We ran ωB97M-V//ωB97X-D3(BJ) on gaseous TaCl3(NH2) (name: amidotrichlorotantalum) (remark: not checked against measurements) and found that its vertical ionization energy is 7.23 eV, its adiabatic ionization energy is 6.80 eV and its vertical electron affinity is 0.75 eV.

We ran r2SCAN-D4//ωB97X-D3(BJ) on gaseous TiCl3(OAc) (name: (acetato)trichlorotitanium) (remark: not checked against measurements) and found that its vertical ionization energy is 10.56 eV, its adiabatic ionization energy is 10.02 eV, its vertical electron affinity is 1.74 eV, its adiabatic electron affinity is 2.24 eV and its anion vertical detachment energy is 2.59 eV.

We ran PBE0-D3(BJ)//ωB97X-D3(BJ) on gaseous Sn(iPr)(NMe2)2 (name: bis(dimethylamido)(isopropyl)tin) (remark: not checked against measurements) and found that its vertical ionization energy is 6.41 eV, its adiabatic ionization energy is 5.96 eV, its vertical electron affinity is 1.19 eV, its adiabatic electron affinity is 1.87 eV and its anion vertical detachment energy is 2.16 eV.

We ran B2GP-PLYP-D3(BJ)//ωB97X-D3(BJ) on gaseous PMe (name: methylphosphorus) (remark: not checked against measurements) and found that its vertical ionization energy is 9.00 eV, its adiabatic ionization energy is 8.82 eV, its vertical electron affinity is 0.45 eV, its adiabatic electron affinity is 0.52 eV and its anion vertical detachment energy is 0.53 eV.

We ran PBE0-D3(BJ)//ωB97X-D3(BJ) on gaseous ReO3Me (name: methyltrioxorhenium) and found that its vertical ionization energy is 11.73 eV.

When gaseous GeMe3I (name: iodotrimethylgermane) is calculated with r2SCAN-D4//ωB97X-D3(BJ) (remark: not checked against measurements), the vertical ionization energy is 8.79 eV, the adiabatic ionization energy is 8.62 eV and the adiabatic electron affinity (the anion is in loosely held pieces) is 0.23 eV.

When gaseous GaO (name: gallium monoxide) is calculated with ωB97M-V//ωB97X-D3(BJ) (remark: not checked against measurements), the vertical ionization energy is 10.05 eV, the adiabatic ionization energy is 9.80 eV, the vertical electron affinity is 2.52 eV and the anion vertical detachment energy is 2.52 eV.

When gaseous Se(iPr)2 (name: diisopropylselenium) is calculated with CCSD(T)//ωB97X-D3(BJ), the vertical ionization energy is 8.02 eV.

We ran r2SCAN-D4//ωB97X-D3(BJ) on gaseous IrF(CO) (name: carbonylfluoroiridium) (remark: not checked against measurements) and found that its vertical ionization energy is 10.09 eV, its adiabatic ionization energy is 9.70 eV, its vertical electron affinity is 2.88 eV, its adiabatic electron affinity is 3.07 eV and its anion vertical detachment energy is 3.17 eV.

We ran B2GP-PLYP-D3(BJ)//ωB97X-D3(BJ) on gaseous SnCl2(NMe2) (name: dichloro(dimethylamido)tin) (remark: not checked against measurements) and found that its vertical ionization energy is 8.86 eV, its adiabatic ionization energy is 7.94 eV, its vertical electron affinity is 2.52 eV, its adiabatic electron affinity is 3.12 eV and its anion vertical detachment energy is 3.75 eV.

We ran B2GP-PLYP-D3(BJ)//ωB97X-D3(BJ) on gaseous RuHF (name: fluorohydridoruthenium) (remark: not checked against measurements; a ground state's spin is unsure; spin-contaminated) and found that its vertical ionization energy is 10.04 eV.

When gaseous SeH(SH) (name: hydrido(sulfanyl)selenium) is calculated with PBE0-D3(BJ)//ωB97X-D3(BJ) (remark: not checked against measurements), the vertical ionization energy is 9.51 eV, the adiabatic ionization energy is 8.67 eV, the adiabatic electron affinity is 0.95 eV and the anion vertical detachment energy is 2.24 eV.